formula  case  method  remark  Hf 4f7/2 binding energy shift relative to the substrate peak [eV]
surface-hydroxylated m-HfO2(-111) (2.3 OH_t and 2.3 OH_br per nm²)  surface Hf atom (bonded to H and 6 O; 2.1 Å below the adsorbate-free surface's top heavy atom) beside intact adsorbed AlHMe2, θ = 0.76 nm⁻²  PBEsol ΔSCF on r²SCAN+rVV10 geometries  its lab check passed, but had no case like this; a bond of the surface opens; less sure for a transition metal in a compound  -0.02